DFT results

We ran r²SCAN+rVV10 on Ag2TeS in P1 and found that its electron density of states mass is 0.69 m_e, its effective density of conduction states at 300 K is 1.5e+19 per cm³, its distance to the next conduction band is 0.57 eV, its hole mass is 1.1 m_e, its hole density of states mass is 2.2 m_e and its effective density of valence states at 300 K is 8.4e+19 per cm³.
We ran r²SCAN on Ca4MgAl2Si3O14 in P1 and found that its mean electron effective mass is 0.49 electron masses.